{"formula": "orthorhombic Ca3SiO", "sg": "#74", "case": "-2% isotropic strain within the (001) plane", "xc": "PET-OMAD-S (machine-learned potential)", "energy relative to the unstrained structure [meV per atom]": 7.406, "mean in-plane stress σ_∥ (positive = tensile) [GPa]": -3.010}
{"formula": "α-quartz SiO2", "sg": "P3121", "case": "-1% uniaxial strain along [0001]", "xc": "BKS (force field)", "energy relative to the unstrained structure [meV per atom]": 0.418, "uniaxial normal stress (compression negative) [GPa]": -1.048}
{"formula": "tetragonal ordered Mg0.5Zn0.5O", "sg": "#115", "case": "-3% isotropic strain within the (001) plane", "xc": "r2SCAN", "energy relative to the unstrained structure [meV per atom]": 7.811, "mean in-plane stress σ_∥ (positive = tensile) [GPa]": -3.650}
{"formula": "trigonal ordered Hg0.25Mg0.75S0.5Se0.5", "sg": "#156", "case": "-3% biaxial strain in (11-20), no Poisson relaxation", "xc": "LDA", "energy relative to the unstrained structure [meV per atom]": 17.50, "mean in-plane stress σ_∥ (positive = tensile) [GPa]": -3.954}